First-principles data

Task: estimate the HISS result for C20H8Cl4N2 in P21/c, No. 14 (at 2 GPa).
Answer: calculated min. direct gap 0.931 eV

Task: estimate the LDA result for Ca2MgTe3 in Immm.
Answer: calculated min. direct gap 2.061 eV

Task: estimate the mBJ result for MgLaNO in Pca21, No. 29.
Answer: calculated min. direct gap 2.350 eV

Task: estimate the PBEsol+D3(BJ) result for Hg2Cd4S3Se3 in P3m1, No. 156.
Answer: calculated min. direct gap 0.177 eV

Q: What does SOGGA give for ScB3N4 in Cm?
A: The calculated min. direct gap is 1.094 eV.

Q: What does rVV10 give for C6H2Cl4 in P21/c, No. 14?
A: The calculated min. direct gap is 3.505 eV.

Task: estimate the HSE06+D3(BJ) result for Li2TiBr6 in P-31m, No. 162 (on the lattice of Li2HfBr6).
Answer: calculated min. direct gap 2.630 eV and reciprocal of the direction-averaged inverse hole effective mass 0.995 mₑ

Q: What does PBEsol give for AsNO in Cc, No. 9 (on the lattice of PNO)?
A: The calculated min. direct gap is 3.166 eV.